DFT results

Formula & Space group & Functional & Remark & Result \\
\hline
monoclinic OsGe$_{2}$ (osmium digermanide) & C2/m, #12 & HSE06+SOC & - & intrinsic thermopower at 300 K 174 μV K⁻¹; intrinsic thermopower at 600 K 99 μV K⁻¹; intrinsic thermopower at 900 K 74 μV K⁻¹ \\
monoclinic Rb$_{2}$PuO$_{2}$Cl$_{4}$ & C2/m, #12 & r²SCAN+rVV10 and HSE06 & - & static dielectric constant ε$_{0}$ 5 \\
trigonal Sc$_{4}$Sn$_{2}$CN & P-3m1, #164 & PBEsol+SOC & - & intrinsic resistivity at 300 K 19 uOhm cm \\
trigonal SnB$_{2}$O$_{3}$F$_{2}$ & P31m, #157 & r²SCAN+rVV10 & - & F$_{vib}$(50 K) 100 meV/atom; F$_{vib}$(100 K) 98 meV/atom; F$_{vib}$(200 K) 91 meV/atom; F$_{vib}$(298 K) 79 meV/atom; F$_{vib}$(600 K) 11 meV/atom; F$_{vib}$(1000 K) -129 meV/atom \\
tetragonal RbAgF$_{3}$ & I4/mcm, #140 & r²SCAN+SOC & The undoped crystal's own electrons and holes change the coefficient by 10 μV/K or more up to 10²¹ per cm³ at 300 K, up to 10²¹ at 600 K and up to 10²¹ at 900 K, and the second set's often at heavier doping and lower temperature too. Those values, of which some even have their sign reversed, hang on the overlap, and on giving electrons and holes the same relaxation time. r2SCAN can close a real gap. HSE06 gives these bands no gap & a-axis electrical conductivity per relaxation time σ/τ of the undoped material at 300 K 100 ×10¹⁸ per Ω m s; a-axis electrical conductivity per relaxation time σ/τ of the undoped material at 600 K 110 ×10¹⁸ per Ω m s; a-axis electrical conductivity per relaxation time σ/τ of the undoped material at 900 K 110 ×10¹⁸ per Ω m s; relaxation-time-normalized electrical conductivity of the undoped crystal parallel to the c axis at 300 K 190 ×10¹⁸ per Ω m s; relaxation-time-normalized electrical conductivity of the undoped crystal parallel to the c axis at 600 K 190 ×10¹⁸ per Ω m s; relaxation-time-normalized electrical conductivity of the undoped crystal parallel to the c axis at 900 K 180 ×10¹⁸ per Ω m s \\
Ru$_{2}$DySiC & No. 63 & r2SCAN & 4f levels left out & calculated E$_{g}$ 0.0 eV \\
La2Zr2O5Se2 & I4/mmm & r2SCAN & - & static dielectric constant ε$_{0}$ 18 \\
CuZn2GaTe4 & I-42m & r²SCAN and r²SCAN+rVV10 & signs depend on the cell's orientation & r63 (electronic contribution) -4.22 pm/V; r41 (electronic contribution) -4.30 pm/V \\